DFT results

Compound & Space group & System & Theory & Energy of formation [eV] \\
\hline
Sb$_{16}$Se$_{21}$S$_{3}$ & P$\bar{1}$, No. 2 & neutral selenium vacancy (V$_{Se}$), site 2i at 0.14 0.45 0.71, Se-rich & r2SCAN+rVV10 & 1.53 \\
Ag$_{2}$SiS$_{3}$ & P2$_{1}$/c, No. 14 & neutral silver vacancy (V$_{Ag}$), site 4e at 0.01 0.11 0.39, Ag-rich & DFT (r2SCAN) & 0.44 \\